Calculations on a Tc-for-Ga substitution in gallium mononitride (charge +1, spin 1/2, about Cs symmetry, nucleus: Ga with 4 N at 1.93 to 1.99 Å, 3.21 Å from the atom with the most spin, mean of 2 alike) with DD-PBE0 on HSE06 geometries (remark: the isotropic part lacks core polarization) yield an isotropic ⁶⁹Ga hyperfine coupling a of 74.2 MHz and an axial ⁶⁹Ga hyperfine coupling b (A∥ = a + 2b) of 5.51 MHz.